Simulation summary

| formula | space group | case | theory | remark | result |
|---|---|---|---|---|---|
| Na2NiBr5 | I4mm | - | r²SCAN | doubtful: it relaxed to a cell whose proportions differ from the given one's by over 8%; without LO-TO splitting | top zone-centre optical mode 278 1/cm |
| BaMgAl | I4/mmm | +2% uniaxial strain along [110], other dimensions held | HSE06 | without LO-TO splitting | top zone-centre optical mode 278 1/cm |
| ordered Sn0.5Si0.5O2 | P222_1 | - | HSE06 | - | average volume per atom 18.3 Å³ per atom |
| CsCuCdSe2 | Cmme | - | r²SCAN | - | enthalpy of formation -0.84 eV per atom |
| AlInO2 | I4mm | +2% uniaxial strain along [110] | r²SCAN+D4 | - | E_strain 4.923 meV/atom; tension-positive uniaxial stress 5.356 GPa |
| MgZn2Ga2O6 | R3m | - | r²SCAN+D3(BJ) | - | hole conductivity effective mass (directional harmonic mean) 1.417 m_0 |
| VIr5 | P4/mmm | on the lattice of VPt5 | HSE06 | - | frequency of the lowest Γ-point optical mode (negative values denote imaginary frequencies) 54.50 1/cm |
| BaPdNiSi | R3m | on the lattice of BaPdNiGa | r²SCAN | doubtful | ωp ∥ c 1.313 eV |
| BaLaNi2P2 | P-3m1 | on the lattice of BaLaNi2As2 | r²SCAN | without LO-TO splitting | top zone-centre optical mode 230 1/cm |
| Rh2ZnIn | P4/mmm | +1% biaxial strain in the (110) plane | SCAN | - | N(E) within ~0.2 eV of EF 0.313 states/eV per atom; average Fermi velocity 6.482 10⁵ m/s |
| Ti4WNi3 | P4/mmm | - | r²SCAN+rVV10 | - | average volume per atom 13.9 Å³ per atom |
| TaNb2N3 | P31m | on the lattice of TaW2N3 | PBEsol | - | N(E) within ~0.4 eV of EF 0.350 states/eV per atom |